LuScS2Br2, neutral Lu vacancy in a sheet, 36-atom cell; r2SCAN meta-GGA; thickness between the outermost atoms: 6.034 Å; mean outward relaxation of the nearest neighbours around the defect: -0.070 Å; displacement d$_{max}$ of the most displaced host atom: 0.229 Å
Mg3 S4 Se2 Zn3 in Cm, No. 8, $\mathrm{P_{Se}}$ (next to 2 Mg and 2 Zn), 1/6 substitution; EV93; cell spin magnetic moment: 0.992 Bohr magnetons; largest local spin magnetic moment μ$_{spin}$: 0.310 Bohr magnetons
V3WAl2C2 in P3m1; SOGGA; density of electronic states g(E) within roughly 0.2 eV on either side of the Fermi level: 0.546 states/eV per atom
Al1 Cr1 in P4/nmm, No. 129, neutral $\mathrm{H_{i}}$, 32-atom simulation cell, Al-rich chemical potentials; MACE-MPA-0 (machine-learned potential); defect formation energy: 0.2 eV